Calculated properties

Crystal	System	Method	Remark	Result
the aqueous cleavage of the Si-Si bond of Si(OH)3-SiH2SiH3 (a cluster model of silicon) by F⁻	3 further explicit waters, etchant at 1 mol/L, associative path	ωB97M-V/SMD//B3LYP-D4	this method missed its lab check	ΔEel(separated reactants → reactant complex) -61.6 kJ/mol; electronic energy of TS1 (Si–F bond formation) relative to the isolated reactants -43.2 kJ/mol; ΔE_elec of the first intermediate (adduct) vs. separated reactants -57.5 kJ/mol; electronic energy at the second saddle point (breaking Si···Si bond) with the separated reactants taken as zero -36.5 kJ/mol; electronic energy ΔE of intermediate 2 (after bond scission, with a new group bound to the centre) referenced to the free reactants -60.8 kJ/mol; E_elec(TS3, H transfer) − ΣE_elec(isolated reactants) -42.7 kJ/mol
the aqueous cleavage of the Si-Ge bond of Si(OH)F2-GeH3 (a cluster model of SiGe) by water	3 further explicit waters, in pure water, associative path	ωB97M-V/SMD//B3LYP-D4	this method missed its lab check	ΔEel(separated reactants → reactant complex) -31.0 kJ/mol; electronic energy of TS1 (Si–O bond formation and 2 H transfers) relative to the separated reactants 3.0 kJ/mol; ΔE_elec of the first intermediate (adduct) vs. separated reactants -28.0 kJ/mol; Eel(TS2, Si–Ge cleavage) − Eel(separated reactants) 28.0 kJ/mol; electronic energy ΔE of intermediate 2 (after bond scission, with a new group bound to the centre) referenced to the free reactants 10.9 kJ/mol; relative electronic energy of TS3 (transfer of 2 H, separated reactants = 0) 15.6 kJ/mol
breaking of the aluminum-nitrogen (Al-N) bond of the AlN model cluster Al(OH)2(H2O)-NHAl(OH)2(H2O) by ethanedioic acid in water	3 additional explicit water molecules, 1 M etchant, pathway in which the metal first binds the incoming group	ωB97M-V/SMD//B3LYP-D4	this method missed its lab check; includes the metal's uptake of water; the metal may hold too few waters; forms with a further bridge, which can be much lower, were left out	ΔEel(separated reactants → reactant complex) -127.8 kJ/mol; electronic energy of TS1 (Al–O bond formation) relative to the isolated reactants -109.7 kJ/mol; ΔE_elec(separated reactants → IM1, bond unbroken, new metal-bound group other than H2O) -149.3 kJ/mol; ΔE_elec (separated reactants → Int2, bond intact, new metal-bound group other than H2O) -193.7 kJ/mol; TS3 electronic energy (Al-N bond breaks, vs. free reactants) -107.4 kJ/mol; electronic energy of the post-reactive complex measured from the reactants at infinite separation -227.7 kJ/mol
H3PO4-induced splitting of the Si–N bond in a water-solvated silicon nitride cluster (SiF3-NHSiH3)	2 additional explicit water molecules, 1 M etchant, associative mechanism	ωB97M-V/SMD//B3LYP-D4	this method missed its lab check	ΔEel(separated reactants → reactant complex) -24.8 kJ/mol; electronic energy of TS1 (Si–O bond formation) relative to the isolated reactants -26.0 kJ/mol; ΔE_elec of the first intermediate (adduct) vs. separated reactants -50.9 kJ/mol; ΔE(TS2, H transfer) relative to separated reactants -32.9 kJ/mol; ΔE_elec of INT2 (adduct) vs. separated reactants -76.4 kJ/mol; electronic energy of the post-reactive complex measured from the reactants at infinite separation -113.5 kJ/mol
HF attack on a Ti(OH)3-OTi(OH)3 cluster representing TiO2 with Ti–O bond rupture in aqueous medium	6 additional explicit water molecules, 1 M etchant, pathway in which the metal first binds the incoming group	ωB97M-V/SMD//B3LYP-D4	this method missed its lab check; includes the metal's uptake of water; the metal may hold too few waters; forms with a further bridge, which can be much lower, were left out	ΔEel(separated reactants → reactant complex) -120.0 kJ/mol; electronic energy of TS1 (Ti–F bond formation) relative to the isolated reactants -92.6 kJ/mol; ΔEel of the intermediate vs. separated reactants (scissile bond intact, new non-aqua ligand on the metal) -143.4 kJ/mol; Eel(TS2, Ti–O cleavage) − Eel(separated reactants) -114.5 kJ/mol; electronic energy of the post-reactive complex measured from the reactants at infinite separation -112.7 kJ/mol
aqueous oxidation of the Ge-Ge bond of GeH3-GeH3 (a cluster model of germanium) by H2SO5	microsolvated by 3 additional waters, 1 M etchant with its components preassociated, oxidation in a single step	ωB97M-V/SMD//B3LYP-D4	this method missed its lab check	ΔEel(separated reactants → reactant complex) -15.7 kJ/mol; electronic energy of the post-reactive complex measured from the reactants at infinite separation -405.2 kJ/mol
Si–C bond cleavage in the low-k organosilicate cluster model Si(OSiH3)(OH)2–CH3 by F⁻ with NH4⁺ in aqueous solution	3 extra explicit H2O, [preassociated etchant] = 1 M, associative mechanism	ωB97M-V/SMD//B3LYP-D4	this method missed its lab check	ΔEel(separated reactants → reactant complex) -53.4 kJ/mol; electronic energy of TS1 (Si–F bond formation) relative to the isolated reactants -16.3 kJ/mol; electronic energy change on forming the intermediate adduct from the isolated reactants -35.9 kJ/mol; electronic energy of the second transition state (Si–C bond breaking with hydrogen transfer) with respect to the isolated reactants 105.7 kJ/mol; electronic energy of the post-reactive complex measured from the reactants at infinite separation -125.1 kJ/mol
OH⁻ attack on SiH(OH)2-H in water leading to Si–H cleavage	3 additional explicit water molecules, 1 M etchant, associative mechanism	ωB97M-V/SMD//B3LYP-D4	this method missed its lab check	ΔEel(separated reactants → reactant complex) -78.9 kJ/mol; electronic energy of TS1 (Si–O bond formation) relative to the isolated reactants -33.1 kJ/mol; ΔE_elec of the first intermediate (adduct) vs. separated reactants -69.5 kJ/mol; Eel(TS2, Si–H cleavage) − Eel(separated reactants) -25.4 kJ/mol; electronic energy ΔE of intermediate 2 (after bond scission, with a new group bound to the centre) referenced to the free reactants -59.9 kJ/mol; E_elec(TS3, H transfer) − ΣE_elec(isolated reactants) -50.1 kJ/mol
aqueous oxidation of the Ge-Ge bond of GeH2-Ge on an edge of a ten-atom cage cut from germanium and capped with H, as on a (100) face (a cluster model of germanium) by H2O2	concerted oxidation with 3 additional explicit waters, etchant concentration 1 mol L⁻¹	ωB97M-V/SMD//B3LYP-D4	this method missed its lab check	ΔEel(separated reactants → reactant complex) -30.3 kJ/mol; electronic energy of the post-reactive complex measured from the reactants at infinite separation -369.6 kJ/mol
NbO(OH)2-NHNbO(OH)2 + H3O⁺ acid hydrolysis reaction (aq, Nb–N cleavage, cluster model of oxidized Nb nitride surface)	3 extra explicit H2O, [etchant] = 1 M, hydrolysis pathway	ωB97M-V/SMD//B3LYP-D4	this method missed its lab check; includes the metal's uptake of water; the metal may hold too few waters; forms with a further bridge, which can be much lower, were left out	ΔEel(separated reactants → reactant complex) -170.2 kJ/mol; transition-state electronic energy for Nb–N bond cleavage relative to separated reactants -130.4 kJ/mol; electronic energy of the post-reactive complex measured from the reactants at infinite separation -210.5 kJ/mol
Si-H scission by NH2O⁻ (aq., Si(OSiH3)2(SiH3)-H cluster for native Si oxide)	3 additional explicit water molecules, 1 M etchant, associative mechanism	ωB97M-V/SMD//B3LYP-D4	this method missed its lab check	ΔEel(separated reactants → reactant complex) -45.5 kJ/mol; electronic energy change on forming the intermediate adduct from the isolated reactants -96.8 kJ/mol; Eel(TS2, Si–H breaking and H transfer) − Eel(separated reactants) -26.4 kJ/mol; electronic energy of the post-reactive complex measured from the reactants at infinite separation -156.7 kJ/mol
H3PO4 attack on a Ga(OH)F(H2O)-OGa(OH)2(H2O) cluster representing Ga2O3 with Ga–O bond rupture in aqueous medium	3 additional explicit water molecules, 1 M etchant, pathway in which the metal first binds the incoming group	ωB97M-V/SMD//B3LYP-D4	this method missed its lab check; includes the metal's uptake of water; the metal may hold too few waters; forms with a further bridge, which can be much lower, were left out	ΔEel(separated reactants → reactant complex) -140.9 kJ/mol; electronic energy of TS1 (Ga–O bond formation) relative to the isolated reactants -114.7 kJ/mol; ΔEel of the intermediate vs. separated reactants (scissile bond intact, new non-aqua ligand on the metal) -161.5 kJ/mol; Eel(TS2, Ga–O cleavage) − Eel(separated reactants) -97.5 kJ/mol; electronic energy of the post-reactive complex measured from the reactants at infinite separation -146.4 kJ/mol